Calculated properties

- interstitially incorporated C close to where the SiO<sub>2</sub> film meets the 4H-SiC(1-100) substrate, host: amorphous SiO<sub>2</sub>, depth from interface 2: 5.1 Å, coordination at charge +2: 1 O + 1 Si, at charge -2: 1 O + 2 Si: HSE06 (remark: one site in one model; includes a wider rearrangement of the stack; the defect moves or rebonds away from this site; not converged with the cell's size; this method missed its lab check) U_eff (q = +1) -0.07 eV
- Fd-3m diamond containing 2.8×10²¹ cm⁻³ of substitutional As (1.56% of all C sites), periodic neutral impurities, r2SCAN lattice of the undoped host, spin-orbit coupling neglected: r²SCAN (remark: not checked against measurements) valence-band shift ΔE<sub>v</sub> relative to the undoped crystal, aligned at the host cores -0.005 eV, spectral weight retained by the valence band edge 97 %, percentage contribution of arsenic to the valence band maximum (VBM) 2.3 %, ΔE<sub>CBM</sub> (doped minus undoped, host cores aligned) -0.215 eV, CBM spectral weight 97 %, As character at the bottom of the conduction band 8.0 %